Computed values

| compound | symmetry | system | method | remark | result |
|---|---|---|---|---|---|
| CaF2 | Fm-3m | interstitial Ca | HSE06 hybrid DFT | - | transition level above valence band (+2/+1) 8.42 eV; transition level below conduction band (+2/+1) 1.03 eV; transition level above valence band (+1/0) 9.34 eV; transition level below conduction band (+1/0) 0.11 eV |
| C6H5K2NaO7 | P-1 | missing hydrogen atom, atomic position 2i: 0.28, 0.7, 0.89 | HSE06 hybrid DFT | further charges may be stable | transition level above valence band (+1/0) 2.84 eV; transition level below conduction band (+1/0) 3.40 eV; transition level above valence band (0/-1) 3.40 eV; transition level below conduction band (0/-1) 2.84 eV |